Simulation summary

r²SCAN run on Cu3Au-type Pt3Sc, (111) face, 6.9 Å thick finished: near-Fermi-level density of states (DOS, window half-width ≈ 0.2 eV) = 0.880 states/eV per atom
r²SCAN run on Nb2CSn MAX phase (P63/mmc), neutral Nb vacancy, 32-atom cell finished: near-Fermi-level density of states (DOS, window half-width ≈ 0.4 eV) = 0.489 states/eV per atom
PET-OMat-S (machine-learned potential) run on CoFe2Ni (P4/mmm, no. 123), (110) face, 8.1 Å thick (remark: doubtful: the cells may differ in a second way, such as a distortion that only some of them made, so their differences needn't come from the stated change) finished: surface energy = 2.00 J m-2
GGA-PBE run on C2Li4N3P (Amm2, no. 38), (110) face, 8.0 Å thick finished: E_vac − E_CBM = 1.84 eV